Simulation summary

r2SCAN gives tetragonal RuCuTi2 [#123] (remark: without LO-TO splitting) an ω_max(Γ) of 327 cm^-1. PET-MAD-S 1.6 (machine-learned potential) predicts that alpha-BeSO4 ((001) biaxial strain, ε = +1.2%) has an E_strain of 0.512 meV atom⁻¹ and an average in-plane stress (σ_xx + σ_yy)/2 (tensile > 0) of 0.578 GPa. LDA predicts that β-NiZn [Pm-3m] has an electronic density of states near the Fermi level (within about 0.2 eV) of 0.573 states/eV per atom and an avg. Fermi velocity v_F of 4.618 10⁵ m/s. PET-OMAD-S (machine-learned potential) predicts that zinc-blende SnC [#216] has an atomic volume of 15.9 Å³/atom. PBEsol predicts that trigonal BaCd2P2 [#164] has an atomic volume of 24.8 Å³/atom. r2SCAN gives hexagonal ZrSiC2 [#186] a reciprocal of the direction-averaged inverse hole effective mass of 0.726 mₑ. LDA predicts that LuAuGe [P63mc] (+4.5% biaxial strain in the (0001) plane) has an electronic density of states near the Fermi level (within about 0.2 eV) of 0.189 states/eV per atom, an E_strain of 57.24 meV atom⁻¹ and an average in-plane stress (σ_xx + σ_yy)/2 (tensile > 0) of 10.06 GPa. PBEsol predicts that L12-ordered CuPt3 has a density of 19.01 g/cm³, a ⟨d_NN⟩ of 2.716 Å, a unit-cell parameter a of 3.841 Å, an avg. distance from Pt to its 12 NNs of 2.716 Å and an avg. distance from Cu to its 12 NNs of 2.716 Å. PBEsol predicts that alpha-AlF3 [R-3c] (remark: doubtful) has a unit-cell parameter a of 4.940 Å. Experimentally, AlF3 (R-3c) has a = 4.925, c = 12.448 Å (VF3 type). HSE06 gives tetragonal ordered Ge0.25Si0.75 [#115] (under +4.5% shear between [110] and [001]) a computed band gap of 0.70 eV. PBEsol predicts that trigonal In2GaN3 [#164] has a G_VRH of 97.08 GPa, a polycrystalline Young's modulus (Hill) of 249.3 GPa, a C11 of 327.7 GPa, a C12 of 149.9 GPa and a C13 of 97.06 GPa. PBEsol gives monoclinic Cu3In2GaO6 [#12] a density of 6.378 g/cm³, a ⟨d_NN⟩ of 1.904 Å, a unit-cell parameter a of 5.533 Å, a b lattice parameter of 9.592 Å, a unit cell dimension c of 6.044 Å and a β (conventional cell) of 108.0 °.